DFT results

Within LC-ωPBE-D3(BJ)/SMD//B3LYP-D4, the aqueous oxidation of the Si-Si bond of SiF3-SiH2OH (a cluster model of silicon) by H2O2 (3 further explicit waters, etchant at 1 mol/L, multistep oxidation) (remark: this method missed its lab check; the change with temperature is unreliable) is found to have a common logarithm of the transition-state theory (TST) rate per bond per second in 1 molar etchant at 80 °C of 1.1.
Within LDA, (Mg, Hf)-codoped AlN in the rocksalt structure (12.5% and 12.5% of cation sites, respectively) (stress-free, one quasi-random Al36Mg6Hf6N48 cell) (remark: the same calculation in r2SCAN+rVV10 missed its lab check) is found to have an E − E_wz of 120.4 meV per formula unit.
Within DD-RSH-CAM, a vanadium atom occupying a Zn lattice site in ZnMgSe₂ (space group P4̄m2, tetragonal) (an ordered alloy) (remark: this method missed its lab check on levels) is found to have an E_ZPL (electron capture, initial charge +1) of 2.15 eV, a reorganisation energy λ for electron capture by a centre of charge +1 of 0.58 eV, a mean phonon energy ħω for electron capture at q = +1 of 28 meV, a lower limit of the Huang-Rhys parameter for electron capture at q = +1 of 20.8, a configuration-coordinate crossing-point barrier for electron capture by the +1 charge state of 1.07 eV and a PL band maximum ħω_max for radiative capture of a CBM electron in charge state +1 of 1.57 eV.
The band of the antisymmetric N-C stretch of CH3 bonded to N (3 modes per cell) at the reacting site after the step B-O-H* + Hf(NMe2)4 → B-O-Hf(NMe2)3* + HNMe2 (earlier: BCl3 binds at O-H and loses Cl as HCl, then H2O replaces the grafted group's Cl with OH, releasing HCl (twice)) on hydroxylated α-cristobalite SiO₂(101) (single silanols, 4.9 OH/nm²) (1.6 nm² cell) was studied in rev-vdW-DF2 (remark: such values missed their lab check in r2SCAN+rVV10; the product may have lower forms), where its intensity-weighted ⟨ν̃_harm⟩ equals 1138 cm^-1.
Within optB86b-vdW on r2SCAN geometries, vacancy-mediated migration of Ir in NiSi (space group Pnma, orthorhombic) (starting from Ir on Si's site and a vacancy of Si, whose lowest pair has Ir moved to Ni's site, axes b < a < c) (remark: not checked against measurements; the host rearranges differently round the pair and the lone vacancy) is found to have a solute–vacancy binding energy (positive = attractive) of 0.93 eV.
Within PBEsol on HSE06 geometries, a N atom occupying an O lattice site paired with a Si atom occupying a La lattice site (NO–SiLa) in hexagonal La₂O₃ (charge +3, spin 1/2, on the O site with 4 La at a mean 2.39 Å, about C1 symmetry, nucleus: La with 6 O at 2.30 to 2.71 Å and 1 N at 2.71 Å, 2.71 Å from the atom with the most spin) (remark: the isotropic part lacks core polarization) is found to have an A_iso(¹³⁹La) of -7.15 MHz and an anisotropic ¹³⁹La hyperfine coupling constant b (A∥ = a + 2b) of 3.01 MHz.
an N vacancy near the interface of SiO₂ on the polar faces of Al₀.₂₅Ga₀.₇₅N (5.9 Å into the Al0.25Ga0.75N from interface 2, the N face, (000-1), of Al0.25Ga0.75N against SiO2, at a site bonded to 2 Al + 2 Ga) was studied in HSE (remark: one site in one model; this method missed its lab check), where its Fermi-contact term A_iso for Ga-69, atom of highest spin density, q = +2 equals 226.2 MHz.
Within rev-vdW-DF2//r2SCAN+rVV10, the reaction Pb* + 2 F* + 2 Si(CH3)3(OCH3)(g) → Pb vacancy + Pb(OCH3)2(g) + 2 SiF(CH3)3(g) at a top Pb atom (originally bonded to 7 F) on β-PbF₂(111) slab (1.35 nm² cell) (remark: r2SCAN+rVV10 missed its lab check on which materials etch; may include a rearrangement of the surface; the vacancy's form may be peculiar to r2SCAN+rVV10) is found to have an overall reaction energy per atom removed of 3.24 eV.
Within HSE06 on r2SCAN+rVV10 geometries, polar orthorhombic (Pca21) HfO2 with N on 3.12% of the anion sites and F on 3.12% of the anion sites (stress-free, Hf32O60N2F2 cell, lowest unconstrained path found for polarization reversal in 32 formula units) is found to have a computed E_gap (at the transition state) of 5.5 eV.
Within LAK on r2SCAN+rVV10 geometries, W-doped 2H-MoTe₂ (P63/mmc) with 4.17% of Mo sites substituted (5.4×10²⁰ cm⁻³) (bulk layered crystal, periodic array of neutral dopants, at the undoped r2SCAN+rVV10 lattice, no spin-orbit coupling) (remark: not checked against measurements) is found to have a conduction electron group velocity as a fraction of the undoped band's at the filling level for one electron per dopant atom, corrected for folding by the dopant superlattice of 1, an unfolded CB spectral weight at E_F assuming 1 e⁻ per dopant of 99 %, a W character of the conduction band at the Fermi level corresponding to one electron per dopant of 1.7 % and a percentage contribution of the replaced atom to the undoped conduction band, at the level it would fill to if each dopant gave one electron of 3.1 %.
Within r2SCAN+rVV10//rev-vdW-DF2, SiH2CH3 adsorbed on Si-terminated tetragonal MoSi2(112) precovered with 2.4 (CH3)3CN per nm² (1.65 nm² cell) (remark: the same calculation in rev-vdW-DF2 missed its lab check on clean surfaces) is found to have an E_f [CH₄(g)/SiH₄(g)/H₂(g) reference] of -0.12 eV.
Ga-V co-doped m-ZrO₂ (P21/c), 3.12 cat% Ga and 3.12 cat% V (stress-free, one quasi-random Zr30GaVO64 cell) was studied in r2SCAN+rVV10, where its average Bader charge per Ga atom equals 2.03 e, its average Bader charge per Zr atom equals 2.68 e, its average Bader charge per V atom equals 2.36 e and its average Bader charge per O atom equals -1.33 e.